Computed values

Crystal, Space group, System, Method, Remark, Result
tetragonal HfTiCu, #107, "(110) facet, film thickness 8.6 Å", HSE06 hybrid DFT, -, calculated band gap 0.00 eV
tetragonal La2NbO5, #87, "neutral lanthanum on the niobium site (La_Nb), 32-atom cell, chemical potentials of the pure elements", r2SCAN meta-GGA, -, defect formation energy 0.71 eV
monoclinic CrFeSb4, #10, -, HSE12s, -, calculated band gap 0.00 eV
hexagonal Hf4InN3, #194, "phosphorus atom occupying a nitrogen lattice site (P_N) (site 2 of 2), 1 of 18 replaced", r2SCAN+D3(BJ)-ATM, -, density of states within about 0.4 eV of the Fermi level 0.234 states/eV per atom
SiTe2, -, "Sn substituting for Si in a sheet, 1 in 8", TPSS, -, ionization energy 5.24 eV
CaIr2SiGe, P4/nmm, "(100) surface, 8.3 Å film", r2SCAN+D3(BJ)-ATM, -, surface energy 1.59 J/m2
tetragonal Cd4AsSe2I, #121, -, HSE06 hybrid DFT, -, calculated smallest direct gap 1.220 eV
trigonal Y3Ag3Si2Ge, #157, "arsenic atom occupying a silicon lattice site (As_Si), 1 of 6 replaced", DFT (PBEsol), -, density of states within about 0.4 eV of the Fermi level 0.222 states/eV per atom
orthorhombic Na5InO4, #59, -, HSE06 hybrid DFT, -, energy of formation -1.41 eV/atom
Ca6Zn5Ga, Cmmm, -, DFT (PBEsol), -, density of states within about 0.4 eV of the Fermi level 0.610 states/eV per atom
monoclinic Y4Au4Si3Ge, #8, -, PET-OMAD-S (machine-learned potential), -, shear modulus (Hill average) 46.48 GPa; Young's modulus (Hill average) 120.1 GPa; highest zone-centre vibration of the computed cell 336.4 cm⁻¹; energy of mixing from YAuSi and YAuGe in the P63mc structure 3.200 meV/atom; Poisson's ratio (Hill average) 0.292; longitudinal speed of sound in a polycrystal 4.184 km/s
Hf2SnSe6, -, "neutral Hf-on-Sn antisite in a sheet, 36-atom cell", HSEsol, -, electron affinity 5.49 eV
monoclinic BaV2O6, #12, "phosphorus atom occupying an oxygen lattice site (P_O) (site 2 of 3), 1 of 36 replaced", WC, doubtful: it includes the strain energy of another functional's geometry, substitution energy 5.47 eV
monoclinic Ir3Cu4Al3, #10, "(100) facet, film thickness 22.5 Å", PET-OMat-S (machine-learned potential), -, surface energy 1.74 J/m2
4H-SnS2, -, "gold atom occupying a tin lattice site (Au_Sn), 1 of 18 replaced", HSE06 hybrid DFT, -, calculated gap between filled and empty levels 0.979 eV; net spin moment of the cell 1 μB; largest spin moment on one atom 0.264 μB
monoclinic Cd4Zn4Se7Te, #6, "gold atom occupying a zinc lattice site (Au_Zn) (site 4 of 4), 1 of 8 replaced", HSE06 hybrid DFT, doubtful, net spin moment of the cell 0.500 μB; largest spin moment on one atom 0.114 μB
Y2CuGa, Fm-3m, -, DFT (PBEsol), without LO-TO splitting, top optical phonon 164 cm-1
hexagonal YTaN2, #194, "lanthanum atom occupying an yttrium lattice site (La_Y), 1 of 8 replaced", SCAN+rVV10, doubtful: it includes the strain energy of another functional's geometry, substitution energy 1.60 eV
monoclinic Cu5Ge, #12, "neutral copper-site vacancy (V_Cu) (site 1 of 3), simulation box of 36 atoms", HSE06 hybrid DFT, -, density of states within about 0.4 eV of the Fermi level 0.235 states/eV per atom
Cu10Sn3, P63/m, "Au substituting for Cu (site 2 of 4), 1 in 20", DFT (PBEsol), -, density of states within about 0.4 eV of the Fermi level 0.237 states/eV per atom
Ta5Ru, -, "(010) film, about 14 Å thick ({110} on the underlying cubic axes), with Hf for the outermost Ta", MS-B86bl, -, density of states within about 0.2 eV of the Fermi level 1.171 states/eV per atom
WSTe, P-6m2, "Cl substituting for Te, 1 in 8", r2SCAN+D3(BJ)-ATM, -, substitution energy -0.76 eV
hexagonal CaIrO3, #182, "chromium atom occupying an iridium lattice site (Cr_Ir), 1 of 6 replaced", AM05, doubtful: it includes the strain energy of another functional's geometry, substitution energy -3.81 eV
monoclinic VSn2TaSe8, #10, -, r2SCAN+D3(BJ), -, density of states within about 0.4 eV of the Fermi level 0.404 states/eV per atom; spin polarisation near the Fermi level 39.12 %; largest spin moment on one atom 1.478 μB
triclinic SiAsS, #2, "two-dimensional crystal, number of layers: 4", rev-vdW-DF2, -, ionization energy 5.49 eV
monoclinic AgAuS, #11, -, MS1, -, calculated widest gap near the Fermi level 0.671 eV; calculated gap between filled and empty levels 0.671 eV
monoclinic Cs3HSe2O8, #12, "phosphorus atom occupying an oxygen lattice site (P_O) (site 2 of 3), x_P = 12.5%", DFT (PBEsol), doubtful: two programs disagree under PBEsol, largest spin moment on one atom 0.140 μB
tetragonal Mo4AlS8, #119, "(001) facet, film thickness 9.7 Å", HISS, "doubtful: the cells may be in different spin or electronic states, so their differences needn't come from the stated change", calculated band gap 1.15 eV
hexagonal Sc3Rh2In3, #189, -, HSE06 hybrid DFT, "doubtful: the k-mesh, or the interpolation on it, may be too coarse", density of states within about 0.2 eV of the Fermi level 0.680 states/eV per atom
monoclinic SnPb2Ge2Si, #8, -, HSE06 hybrid DFT, -, calculated band gap 0.00 eV
monoclinic NbW2MoSe8, #8, "neutral niobium on the tungsten site (Nb_W) (site 2 of 2), 24-atom cell, chemical potentials of the pure elements", r2SCAN+D3(BJ), -, defect formation energy -1.03 eV
orthorhombic Hf2ZrNi2Pd2As4, #42, -, B1WC, -, calculated band gap 0.83 eV